Calculated properties

1. CsInS2 in C2/c: r²SCAN+rVV10 volume per atom 31.5 A^3/atom